Simulation summary

With PBE+D3(BJ), we obtain for monoclinic Sn4S5Se3 in No. 8 (ordered Cm structure with 46% unlike-atom pairs) an energy measured from that of the Cm ordering with an unlike-pair fraction of 33% of -4.025 meV atom⁻¹.
Calculations on monoclinic AlGa3N4 in No. 8 (ordered Cm structure with 42% unlike-atom pairs) with GFN1-xTB (tight binding) yield an energy measured from that of the Cm ordering with an unlike-pair fraction of 33% of -5.217 meV atom⁻¹.